Calculated properties

We ran PET-OMat-S (machine-learned potential) on an atomically thin sheet of SnHf3Se2S6 (remark: doubtful: the cell and its end members may not have kept one structure) and found that its energy of mixing from Sn2SeS3 and Hf2SeS3 as such sheets is 34.12 meV/atom.